Computed values

Within DFT-PBEsol, Bi substituting for Se (Bi_Se) in Cu₂HgGeS₂Se₂ in C2 (1 of 8 replaced) is found to have a computed gap between filled and empty levels of 0.000 eV.

Within r²SCAN+SOC, W substituting for Ta (site 2 of 3) in Ta3Nb2V2N7 in P3m1 (16.7% W) is found to have a computed gap between filled and empty levels of 0.000 eV.

Within hybrid DFT (HSE06), Ge substituting for Bi in Ga2SbBi in P-4m2 (1 in 8) is found to have a computed gap between filled and empty levels of 0.000 eV.

Within hybrid DFT (HSE06), a neutral S-on-Mo antisite (site 2 of 3) in Mo2STe3 in P-6m2 (36-atom cell) is found to have a computed gap between filled and empty levels of 0.000 eV.

Within hybrid DFT (HSE06), Te substituting for S (Te_S) in Ag₃SbS₂Se₂ in C2 (1 of 8 replaced) is found to have a computed gap between filled and empty levels of 0.769 eV.

Within DFT (r2SCAN), neutral antisite S on the Hg sublattice (S_Hg) (next to 2 Cl) in K₂Hg₂SO₃Cl₄ in P2₁/m (supercell of 24 atoms) is found to have a computed gap between filled and empty levels of 0.365 eV.

Within HSEsol, Ag substituting for Cd in CdZn3O4 in Pmn21 (1 in 4) is found to have a computed gap between filled and empty levels of 1.063 eV, a net spin moment of the cell of 1 μB and a largest spin moment on one atom of 0.394 μB.

Neutral antisite Y on the Ga sublattice (Y_Ga) in YGaI₄ in C2/m (supercell of 36 atoms) was studied in r²SCAN+rVV10, where its computed gap between filled and empty levels equals 0.000 eV.

Within TASK, P substituting for O (P_O) (site 2 of 3) in thortveitite-type Sc₂Ge₂O₇ in C2/m (1 of 21 replaced) is found to have a computed gap between filled and empty levels of 1.521 eV.

A neutral Ca vacancy in CaSnBr4 in C2/m (36-atom cell) was studied in r²SCAN0, where its computed gap between filled and empty levels equals 1.937 eV.

Ge substituting for Al (Ge_Al) in Cu₂GaAlTe₄ in I4̄ (1 of 4 replaced) was studied in DFT-PBEsol, where its computed gap between filled and empty levels equals 0.000 eV.

In₄AlAsSb₄ in P1 was studied in SOGGA, where its computed gap between filled and empty levels equals 0.000 eV.